At the SevenNet-0 (machine-learned potential) level, Co₂PdSn₄ in R-3m, No. 166 shows a bulk modulus B of 115 GPa.
According to MACE-MPA-0 (machine-learned potential), Al₂Ni₃Sn in P-3m1, No. 164 has a bulk modulus B of 145 GPa.
According to PBEsol, AsGaIn₂N₂ in P3m1, No. 156 has a bulk modulus B of 94 GPa.
According to PET-MAD-S 1.6 (machine-learned potential), C₆HfTa₂W₃ in P4mm, No. 99 has a bulk modulus B of 296 GPa.
According to PBEsol, BiK₂Na in F-43m, No. 216 has a bulk modulus B of 15 GPa.
According to MACE-MPA-0 (machine-learned potential), Al₉CuMoW in P312, No. 149 has a bulk modulus B of 145 GPa.
According to PET-OMat-S (machine-learned potential), CaIrTi in P4/nmm, No. 129 has a bulk modulus B of 61 GPa.
According to EAM (force field), W2Ni in I4/mcm has a bulk modulus B of 294 GPa.
At the HSE06 level, V3WSi2 in Fmm2 shows a bulk modulus B of 235 GPa.
At the PBEsol level, CuGaPt₂ in Pmmm, No. 47 shows a bulk modulus B of 220 GPa.
At the PBEsol level, HgZn3SeS3 in Pmm2 shows a bulk modulus B of 70 GPa.
At the PBEsol level, Hf₆N₂O in P-31m, No. 162 shows a bulk modulus B of 191 GPa.
At the HSE06 level, ordered BaSi₀.₇₅Ge₀.₂₅O₃ in P1, No. 1 shows a bulk modulus B of 56 GPa.
At the PBEsol level, CdNaS₂Tl in C2/m, No. 12 shows a bulk modulus B of 29 GPa.
At the PET-OMat-S+D3(BJ) (machine-learned potential) level, AsBaK in F-43m, No. 216 shows a bulk modulus B of 24 GPa.
At the PBEsol level, Ca4YScTe6 in C2/m shows a bulk modulus B of 49 GPa.
According to PET-OMAD-S (machine-learned potential), VAs₂ (vanadium diarsenide) in C2/m, No. 12 has a bulk modulus B of 125 GPa.
According to MACE-MPA-0 (machine-learned potential), CCr₃NV in Imm2, No. 44 has a bulk modulus B of 191 GPa.
According to PBEsol, AlCuSc₂ in Amm2, No. 38 has a bulk modulus B of 83 GPa.
According to PBEsol, Sc2HfAg in P4/mmm has a bulk modulus B of 85 GPa.
According to PBEsol, AsRbZn in P6₃/mmc, No. 194 has a bulk modulus B of 35 GPa.
According to r²SCAN, Ni₇PdSi₄ in I-42m, No. 121 has a bulk modulus B of 183 GPa.
At the PBEsol level, CuFeO₆Sr₂ in R-3, No. 148 shows a bulk modulus B of 156 GPa.
At the PBEsol level, Al₂MgSr in R3m, No. 160 shows a bulk modulus B of 35 GPa.